Y2Ag3AuAl4 in P-4m2 by r2SCAN => elastic constant (C11) 138 GPa, elastic constant (C12) 62.2 GPa, elastic constant (C13) 83.6 GPa, elastic constant (C33) 124 GPa, elastic constant (C44) 42.4 GPa, elastic constant (C66) 37.2 GPa